DFT results

According to r²SCAN+D3(BJ), a sheet of 4H-SnS2 (P63mc) (2 layers) has an ionisation energy of 7.0 eV. In the lab, SnS2 (P-3m1) shows an ionisation energy of 6.44 eV (single crystal, 300 K, slight surface contamination, possible band bending, XPS). According to DFT (LDA), a neutral H interstitial in In2GaAl3N6 (P3m1) (36-atom cell, from the pure elements) (remark: doubtful: it includes the strain energy of another functional's geometry) has an E_form of 1.2 eV. At the revTPSS level, AgGaSeS (I212121) (remark: doubtful: it includes the strain energy of another functional's geometry) shows an enthalpy of mixing ΔH_mix from the I-42d end members AgGaS2 and AgGaSe2 of 2.982 meV/atom. At the LAK level, CaGaGeH(11-20) (P3m1) (6.2-Å-thick slab) shows an ionisation energy of 4.2 eV. At the PBE+D3(BJ)+U level, a two-dimensional crystal of ZnSn3O4 (I4mm) (3 ML) (remark: doubtful) shows an ionisation energy of 5.1 eV. At the DFT (LDA) level, CuAl2-type chromium diantimonide(101) (6.5-Å-thick slab) (remark: doubtful: it includes the strain energy of another functional's geometry) shows a surface energy σ of 1.0 J/m2. According to DFT-PBE, Ti2Ag(110) (I4/mmm) (4.0-Å-thick slab) (remark: doubtful: it includes the strain energy of another functional's geometry) has a surface energy σ of 1.7 J/m2. At the DFT-r2SCAN level, FeB-type titanium monosilicide(001) (9.9-Å-thick slab) shows an electronic density of states near the Fermi level (within about 0.2 eV) of 0.773 states/eV per atom. According to rev-vdW-DF2, the neutral point defect Te_{i} in WMoTe4 (P-6m2) ((0001) biaxial strain ε = -1.5%, 24-atom cell, relative to the pure elements) has an E_form of 4.2 eV. At the DFT (LDA) level, PdAu(11-20) (R-3m) (5.6-Å-thick slab) (remark: doubtful) shows an electronic density of states near the Fermi level (within about 0.2 eV) of 1.037 states/eV per atom. At the PET-OMat-S (machine-learned potential) level, a neutral Sn-on-Ge antisite in Si2GeSn (R3m) (52-atom cell, from the pure elements) shows an E_form of 0.1 eV. At the DFT-PBEsol level, wurtzite GaN (P63mc) shows an a-axis lattice constant of 3.183 Å, a c-axis length of 5.186 Å, a volumetric mass density of 6.109 g/cm3, a mean nearest-neighbor separation of 1.946 Å and a shortest interatomic distance of 1.946 Å. Experimentally, it has a = 3.189, c = 5.185 Å (hexagonal) and a density of 6.095 g/cm³ (wurtzite, 300 K). According to DFT-PBEsol, the (11-20) surface of CoFe (R-3m) (6.2 Å film) has a computed bandgap energy of 0.0 eV. In the lab, bulk CoFe (phase not stated) shows a band gap of 0 eV (metallic, no gap). According to DFT-r2SCAN, Al2O3 (R-3) has a formation energy from the elements of -3.2 eV per atom. Measurements on Al2O3 (α, R-3c) find a formation enthalpy of -1675.7 kJ/mol, or -3.4735 eV/atom. At the DFT-PBE level, the neutral point defect Ge_{Si} (site 2 of 2) in GeSi3O8 (P2/m) (72-atom simulation cell) shows an average outward displacement of the defect's nearest neighbors of 0.077 Å and a largest atomic shift in the host crystal of 0.086 Å. According to PBEsol+D3, the (111) surface of Cs2SnI6 (Fm-3m) (13.3 Å film) (remark: doubtful: it includes the strain energy of another functional's geometry) has a surface energy σ of 0.2 J/m2. At the DFT-PBEsol level, α-germanium(001) (slab thickness 17.3 Å, H-passivated) shows a CBM depth below vacuum of 4.1 eV. At the DFT (LDA) level, a two-dimensional crystal of Si3H (P-3m1) (2 ML) shows a cleaving energy of 0.2 J/m2. At the DFT-PBE level, AuIn2Sn2 (Fmm2) shows an electronic density of states near the Fermi level (within about 0.2 eV) of 0.442 states/eV per atom. According to DFT-r2SCAN, S substituting for Sb (site 1 of 2) in In3PSb2 (P3m1) (1 in 8) has an a-axis lattice constant of 4.469 Å, a c-axis length of 10.94 Å, an average distance from the dopant site to its 4 nearest neighbors of 2.689 Å and a change in average atomic volume of -1.312 %. At the RPBE level, a two-dimensional crystal of 2H-lead iodide (P-3m1) (1-layer-thick film) shows a computed bandgap energy of 2.7 eV. As measured, bulk PbI2 (P-3m1) has a band gap of 2.32 eV (298 K, direct). At the DFT-PBE level, Mg2Ti3O8(100) (C2/m) (9.7-Å-thick slab) shows a surface energy σ of 0.6 J/m2. According to revPBE, the (311) surface of W (Im-3m) (6.7 Å film) has an electronic density of states near the Fermi level (within about 0.2 eV) of 0.908 states/eV per atom. At the DFT-PBEsol level, Ga2AlSb2As (Cm) shows an average distance from Sb to its 4 nearest neighbors of 2.631 Å and an average distance from As to its 4 nearest neighbors of 2.508 Å.